formula, case, method, remark, oxygen-17 quadrupolar coupling C_Q [MHz], quadrupolar asymmetry
low-density amorphous structure of InGaZnO4 at 5.53 grams per cubic centimetre, "O atom (neighbours Ga at 1.87 Å (which has 5 O), In at 2.06 Å (5 O), In at 2.22 Å (5 O); 2.8 Å from the defect) at an O vacancy holding two H (charge 0; as two H on metals; the missing O was bonded to 1 In and 2 Ga; nearest metals Ga at 1.6 Å, In at 2.2 Å, Ga at 2.5 Å, Zn at 2.9 Å and Ga at 3.6 Å)", LAK on r²SCAN geometries, such values missed their lab check; a learned potential made the glass, 3.82, 0.57